Simulation summary

pyrochlore lutetium titanate (ε_[001] = +1%, uniaxial) was studied in DFT (r2SCAN), where its volume per atom equals 11.4 Å3/atom.
Within hybrid DFT (HSE06), rhombohedral CdSnCl$_6$ (space group R-3) is found to have a softest optical mode frequency at q = 0 (negative if unstable) of 59.98 cm⁻¹.
Cd4SnSe5 (space group I4/mmm) (+2% uniaxial strain along [110]) was studied in DFT (r2SCAN), where its volume per atom equals 24.0 Å3/atom.
orthorhombic InGa$_2$Al$_2$N$_5$ (space group Imm2) was studied in PET-MAD-S 1.6 (machine-learned potential), where its Debye temperature from elastic wave velocities equals 637.0 K.
tetragonal ScAg$_2$In$_4$ (space group P4/mmm) was studied in hybrid DFT (HSE06), where its average DOS within approximately ±0.2 eV of the Fermi level equals 0.317 states/eV per atom.
Within HISS, orthorhombic Ti$_2$VSi$_3$ (space group Amm2) (at p = 12 GPa) is found to have a volume per atom of 12.8 Å3/atom.
Within DFT (PBEsol), K2CaBr4 (space group C2/m) is found to have a mean electronic dielectric constant ε$_∞$ of 2.961 and a long-wavelength index of refraction (isotropic average) of 1.721.
monoclinic Cu$_2$CdSnSSe$_3$ (space group Cm) (ε_[010] = +2%, uniaxial) was studied in DFT (PBEsol), where its calculated band-gap energy equals 0.00 eV.